First-principles data

CaMnAsH (P4/nmm), at 10 GPa
functional: PBEsol
volume: 13.0 A^3/atom

Mn2AlB2 MAB phase, (100)-plane biaxial strain: -1.2%
functional: PBEsol
magnetic moment per atom: 0.11 μ_B/atom

YGaI (P-3m1)
functional: LDA
theoretical E_gap: 0.00 eV

CsAlTe2 (Immm), 2 GPa
functional: r2SCAN
volume: 37.2 A^3/atom